First-principles data

Calculations on the (101̄0) surface of Na₃Ba₃AsSb₂ (P6̄2m, hexagonal) (21.6 Å thick layer) with HSE06 yield a CBM depth below vacuum of 2.05 eV.
With HISS, we obtain for the (1 0 0) surface of Sr₂AlBiO₆ (I4/m, tetragonal) (5.6 Å thick layer) a CBM depth below vacuum of 3.41 eV.
Calculations on a two-dimensional (2D) nanosheet of silicon monotelluride (Cmc2₁, orthorhombic) (number of layers: 1) with HISS+SOC yield a CBM depth below vacuum of 3.65 eV.
Calculations on the (1 0 0) surface of CsLiMgS₂ (I4̄m2, tetragonal) (4.2 Å thick layer) with HSE06 yield a CBM depth below vacuum of 1.41 eV.
Calculations on the (1 0 0) surface of Mg₂Zn₃Se₅ (I4̄m2, tetragonal) (4.1 Å thick layer) with r²SCAN+D3(BJ)-ATM yield a CBM depth below vacuum of 3.24 eV.
With PBEsol, we obtain for the (1 1 0) surface of nickel molybdate (Cmcm, orthorhombic) (14.1 Å thick layer) a CBM depth below vacuum of 4.50 eV.
Calculations on the (1 0 0) surface of In₃B₂PAs₄ (Imm2, orthorhombic) (3.8 Å thick layer) with PBEsol yield a CBM depth below vacuum of 4.13 eV.
Calculations on the (100) surface of Cd5STe4 (Imm2) (4.5 Å film) with HSE06 yield a CBM depth below vacuum of 3.20 eV.
Calculations on the (112̄0) surface of KIrS₂ (P3̄m1, trigonal) (7.3 Å thick layer) with optB88-vdW yield a CBM depth below vacuum of 3.24 eV.
With HSEsol, we obtain for the (112̄0) surface of NiCuF₆ (R3̄, rhombohedral) (4.9 Å thick layer) (remark: doubtful: this k-mesh is coarse for a metal) a CBM depth below vacuum of 8.35 eV.
Calculations on the (100) surface of Pb4SnS5 (I4/m) (13.9 Å film) with LDA yield a CBM depth below vacuum of 4.36 eV.
With HSEsol, we obtain for the (0 0 1) surface of YAgSe₂ (P4̄2₁m, tetragonal) (8.6 Å thick layer) a CBM depth below vacuum of 3.39 eV.